Computed values

crystal & symmetry & method & result \\
\hline
orthorhombic AlMg$_2$NaTe$_4$ & Pmn2$_1$ & r2SCAN+rVV10 & formation energy -0.90 eV per atom \\
orthorhombic In$_5$ZnRh$_6$ & Cmmm & r2SCAN meta-GGA & mean Bader basin volume (Rh) 17.7 Å³; mean Bader basin volume (Zn) 11.7 Å³; mean Bader basin volume (In) 14.6 Å³ \\
hexagonal Mo$_2$Sc & P6$_3$/mmc & r2SCAN meta-GGA & reflectance (450 nm) 57 %; reflectance (550 nm) 61 %; reflectance (633 nm) 67 %; reflectance (650 nm) 68 % \\
cubic TaTi$_7$C$_8$ & Fm$\bar{3}$m & r2SCAN meta-GGA & bulk modulus 273 GPa \\
orthorhombic SnIn$_2$TeO$_8$ & Cmmm & r2SCAN meta-GGA & distance to the next valence band 0.39 eV \\
monoclinic Co(H$_2$SeO$_3$)$_2$Cl$_2$·2H$_2$O & P2$_1$/c & r2SCAN+U+rVV10 & formation energy -1.02 eV per atom \\
hexagonal AlCr$_4$C$_2$P & P$\bar{6}$m2 & r2SCAN meta-GGA & field gradient Vzz (Al) -3.63 ×10²¹ V/m²; field gradient's asymmetry (Al) 0.13; quadrupole coupling size (Al) 12.9 MHz; highest NQR line (Al) 3.84 MHz; field gradient Vzz (C) 0.50 ×10²¹ V/m²; field gradient's asymmetry (C) 0.39 \\
tetragonal Sn$_4$AuPt$_3$Ca$_2$ & P$\bar{4}$m2 & r2SCAN meta-GGA & interband ε2 (0.5 eV) 73; interband ε2 (0.75 eV) 50; interband ε2 (1 eV) 29; interband ε2 (1.25 eV) 22; interband ε2 (1.5 eV) 18; interband ε2 (2 eV) 14 \\
Rb2Zn3SiP4 & C222 & r2SCAN with spin–orbit coupling & valence spin splitting 0.00 meV; conduction spin splitting 0.00 meV \\
tetragonal VScNaF$_6$ & P4$_2$nm & HSE06 hybrid DFT & sizes of the largest moments within atomic spheres (V) 2.29 μB \\
Sc5MgAg6 & Immm & r2SCAN meta-GGA & mean Bader charge (Sc) 1.55 e; mean Bader charge (Mg) 1.52 e; mean Bader charge (Ag) -1.54 e \\
trigonal Y$_3$C$_2$ & P$\bar{3}$m1 & r2SCAN+rVV10 & electrons per atom (filled shells, Y 4d) 1.8; electrons per atom (filled shells, C 2p) 3.4; band centre from the Fermi level (filled shells, C 2p) -1.37 eV \\